compound & space group & case & functional & work function Φ [eV] \\
\hline
monoclinic La$_2$NiAgZn & P2$_1$/m, no. 11 & (001) surface, 13.8 Å thick film & hybrid DFT (HSE06) & 2.86 \\
trigonal Lu$_2$SnCl$_2$ & P$\bar{3}$m1, no. 164 & 2D form, 1-layer slab & r2SCAN+D3(BJ) & 3.45 \\